Task: estimate the LAK on r2SCAN geometries result for an O atom (bonded to 1 In, 1 Ga and 1 Zn; 3.76 Å from the defect) at interstitial H (charge -1; as a hydroxyl; nearest metals Ga at 2.4 Å, Zn at 2.5 Å, Zn at 2.5 Å, Ga at 2.8 Å and In at 3.0 Å) in amorphous In-Ga-Zn oxide (In:Ga:Zn = 1:4:1) (remark: such values missed their lab check; a learned potential made the glass; it may ionize in a larger cell; metals trap two of the electrons, and in HSE06 such forms are almost never as stable as charge +1).
Answer: quadrupole coupling C_Q of ¹⁷O 4.91 MHz

Q: What does B2GP-PLYP-D3(BJ)//ωB97X-D3(BJ) give for dissociative electron ionisation of an isolated NbF5(AsH3) molecule into NbF4(AsH3)⁺, atomic fluorine and 2 outgoing electrons (remark: not checked against measurements)?
A: The thermochemical threshold energy at 0 K is 12.64 eV.

Task: estimate the rev-vdW-DF2//r2SCAN+rVV10 result for the reaction OH* + toluidine → C7H8N* + H2O (toluidine = p-toluidine) on amorphous SiO2 with a methylated surface, used as a model of SiOCH, having 2.8 Si-CH3 and 1.4 OH per square nanometer (lateral cell area: 1.45 nm²) (remark: not checked against measurements; one patch of a glass that a learned potential made; the slab may have a lower form).
Answer: reaction energy (from the separated reactants to the adsorbed products) -0.12 eV, reaction energy (from the separated reactants to the separated products) 0.18 eV and desorption energy of the gaseous product 0.30 eV

Q: What does r2SCAN+SOC give for Zr3In (Pm-3m) (r2SCAN structure)?
A: The mean Fermi velocity is 4.23 ×10⁵ m/s.

Q: What does scalar-relativistic r2SCAN give for an isolated system of one neutral nitrogen atom and one neutral mercury atom (zero of energy at infinitely separated atoms, lowest electronic state obtained) (remark: not checked against measurements)?
A: The interaction energy (1.1 Å apart) is 38.39 eV, the interaction energy (1.2 Å apart) is 23.63 eV, the interaction energy (1.3 Å apart) is 14.40 eV, the interaction energy (1.4 Å apart) is 8.677 eV, the interaction energy (1.5 Å apart) is 5.201 eV and the interaction energy (1.6 Å apart) is 3.152 eV.

Task: estimate the ωB97M-V/SMD//B3LYP-D4 result for the aqueous cleavage of the Hf-O bond of Hf(OH)3-OTi(OH)3 (a cluster model of doped or mixed HfO2) by acid hydrolysis with H3O⁺ (3 further explicit waters, etchant at 1 mol/L, hydrolysis) (remark: this method missed its lab check; the metal has fewer neighbors than in many solids, so may react far more easily than its film; the metal may hold too few waters; ωB97M-V's barriers on metals are below measured ones; forms with a further bridge, which can be much lower, were left out).
Answer: gas-phase electronic part of the Gibbs energy barrier at 25 °C 102.5 kJ/mol, continuum solvation part of the Gibbs energy barrier at 25 °C -31.8 kJ/mol, zero-point part of the Gibbs energy barrier at 25 °C 0.8 kJ/mol, thermal enthalpy part of the Gibbs energy barrier at 25 °C -4.6 kJ/mol and entropic (-TΔS) part of the Gibbs energy barrier at 25 °C 8.8 kJ/mol

Task: estimate the DFT (r2SCAN) result for an O atom (bonded to 3 Ga; 2.45 Å from the defect) at an O vacancy holding two H (charge 0; as two H on metals; the missing O was bonded to 2 Ga and 1 Zn; nearest metals Ga at 1.8 Å, Zn at 1.9 Å, Ga at 2.2 Å, Zn at 3.2 Å and Ga at 3.2 Å) in amorphous GaZnO_x (Ga/Zn = 1/1) (remark: such values missed their lab check; a learned potential made the glass).
Answer: quadrupole coupling C_Q of ¹⁷O 6.37 MHz and field-gradient asymmetry η 0.43

Task: estimate the optB88-vdW//rev-vdW-DF2 result for the surface dissociation step SiClCH2CHCH2* + * → SiCH2CHCH2* + Cl* on Ni/Si-terminated NiSi(111) (remark: the same calculation in rev-vdW-DF2 missed its lab check; the surface itself rearranges).
Answer: activation barrier from the adsorbed reactant 0.29 eV

Task: estimate the r2SCAN+rVV10 result for a single GeS sheet adopting the SnS crystal structure (in a form with the polar displacement along the diagonal, on its own relaxed lattice) (remark: not checked against measurements).
Answer: energy relative to the polar form 166.40 meV per 4-atom cell

Task: estimate the ωB97M-V/SMD//B3LYP-D4 result for the wet chemical oxidation of the Si-Ge bond in SiGe (cluster model SiH3-GeH3) by aqueous H2O2 (multistep oxidation in 1 M etchant with 3 extra explicit solvent waters) (remark: this method missed its lab check; ωB97M-V's barriers for Ge and SiGe are far above those from measured etch rates).
Answer: gas-phase electronic part of the Gibbs energy barrier at 25 °C 94.9 kJ/mol, continuum solvation part of the Gibbs energy barrier at 25 °C -4.1 kJ/mol, zero-point part of the Gibbs energy barrier at 25 °C -3.2 kJ/mol, thermal enthalpy part of the Gibbs energy barrier at 25 °C -2.3 kJ/mol and entropic (-TΔS) part of the Gibbs energy barrier at 25 °C 51.8 kJ/mol

Task: estimate the r2SCAN+rVV10 result for monoclinic (P21/c) ZrO2 with Sr on 3.12% of the cation sites and Ta on 6.25% of the cation sites (stress-free, one quasi-random Zr29Ta2SrO64 cell).
Answer: effective coordination number of O 3.4 and mean bond length of O 2.137 Å

Q: What does r2SCAN + a Boltzmann size-effect model give for L21 AlCu2Sc ((110)-oriented single crystal, current direction [1-10], completely diffuse boundary scattering at the surfaces) (remark: not checked against measurements; its bulk resistivity comes from a calculation that missed its lab check)?
A: The square-wire resistivity at 295 K (5 nm wide) is 42.3 μΩ cm, the square-wire resistivity at 295 K (10 nm wide) is 27.2 μΩ cm and the square-wire resistivity at 295 K (20 nm wide) is 19.8 μΩ cm.

Task: estimate the HSE06 ΔSCF on r2SCAN+rVV10 geometries result for a Cl atom (in ClMoO2; bonded to Mo) of the adsorbed product of the step O-H* + MoO2Cl2 → O-MoO2Cl* + HCl on hydroxylated (001) face of anatase-phase TiO2 bearing 4.7 terminal OH groups per square nanometer (adsorption density 0.78 nm⁻²) (remark: not checked against measurements; the real surface's full reconstruction is left out; the product may have lower forms).
Answer: core-level Cl 2p3/2 binding-energy shift (relative to Cl bonded to Mo in gaseous MoO2Cl2) -1.77 eV

Q: What does scalar-relativistic r2SCAN give for an isolated system of one neutral boron atom and one neutral cadmium atom (lowest electronic state obtained, classical binary collision, repulsive part of the potential only, boron on cadmium at rest, incident energy in the lab frame) (remark: not checked against measurements)?
A: The nuclear stopping cross section (at 110 eV) is 43.5 eV Å², the nuclear stopping cross section (at 329 eV) is 74.8 eV Å², the nuclear stopping cross section (at 1096 eV) is 116 eV Å² and the nuclear stopping cross section (at 3288 eV) is 148 eV Å².

Q: What does transition-state theory on optB88-vdW//r2SCAN+rVV10 give for the reaction Hf(NEtMe)4 → Hf(NEtMe)3* + NEtMe* (Hf(NEtMe)4 = tetrakis(ethylmethylamido)hafnium) on Ru(0001)-(2×2)-O (0.25 ML, hcp sites) (surface cell area 1.01 nm², p = 10 Pa) (remark: r2SCAN+rVV10 missed its lab check on sticking probabilities; crowded by its periodic images)?
A: The log10 of the rate constant of the reaction from the adsorbed state in s⁻¹ (250 °C) is 11.4.

Q: What does HSE06 on r2SCAN+rVV10 geometries give for polar orthorhombic (Pca21) HfO2 with Bi on 12.5% of the cation sites and compensating vacancies on 3.12% of the O sites (stress-free, one quasi-random Hf28Bi4O62 cell, uniform polarization reversal through the tetragonal structure)?
A: The calculated band gap (at the transition state) is 3.30 eV.